DFT results

Ag substituting for Cu at the (112)[1-10] symmetric tilt grain boundary in θ-CuAl2, substituting on the most open Cu site, one solute atom per 0.83 nm² / r2SCAN meta-GGA (remark: not checked against measurements) / segregation energy relative to a substitutional site in bulk CuAl2 (negative = favorable segregation): -0.44 eV
Sn substituting for Al at the coincidence interface of Al-terminated θ-CuAl2(001) with TiN(001), substitutional on Al (1.6 Å from the interface plane, one solute per 0.72 nm²), 1:4 commensurate cells, misorientation 0°, TiN strains 0.3% and 0.3% / r2SCAN meta-GGA (remark: not checked against measurements; an idealized interface, with no sites tried inside the TiN; the solute relaxes over 1 Å off that site) / segregation energy relative to a substitutional site in bulk CuAl2 (negative = favorable segregation): 0.16 eV